First-principles data

compound  case  method  remark  result
[NbOF2(OH)(H2O)2] = [NbOF2(OH)2(H2O)]⁻ + H⁺ in aqueous solution  -  ωB97M-V/SMD//B3LYP-D4 with no outer waters and a literature proton hydration energy  this method missed its lab check; the method's mean absolute error on like measurements is 4.1 log units  pKa at 25 °C 2.5; standard Gibbs energy of reaction at 25 °C 14.2 kJ/mol
stepped 4H-SiC(0001) surface with bilayer steps, H-terminated except at the reaction site  reaction Br* + H* → HBr(g) (recombinative desorption) at an atom of a step's edge and a top atom bonded to it (C-Br and Si-H), cell cross-section 2.62 nm² parallel to the surface  transition-state theory on RPBE//r2SCAN+rVV10  r2SCAN+rVV10 missed its lab check on barriers; a spin crossing wasn't calculated; a structure isn't fully relaxed; its electronic state is in doubt  log10 of the rate constant of crossing the barrier in s⁻¹ (1100 °C) 7.3; log10 of the rate constant of crossing the barrier in s⁻¹ (1350 °C) 8.3; log10 of the rate constant of crossing the barrier in s⁻¹ (1600 °C) 9.1
SiCl/Ru(0001)  1.02 nm² of surface per periodic cell  RPBE//rev-vdW-DF2  at best metastable in rev-vdW-DF2  mean formation energy per adsorbate (12.8 per nm², against SiH4(g), HCl(g) and H2(g)) -0.83 eV
intermediate in the aqueous cleavage of the Si-Si bond of Si(BH3⁻)(SiH3)(OH)-SiH3 (a cluster model of silicon with boron) by F⁻  3 further explicit waters, etchant at 1 mol/L, direct path with no adduct; at this point: with the bond broken and a new group on the center  ωB97M-V/SMD//B3LYP-D4  continuum solvation is poor at so high a charge  intrinsic atomic orbital charge on the central Si 1.22 e; intrinsic atomic orbital charge on the leaving Si -0.27 e; Si-F Wiberg bond order (new bond) 0.57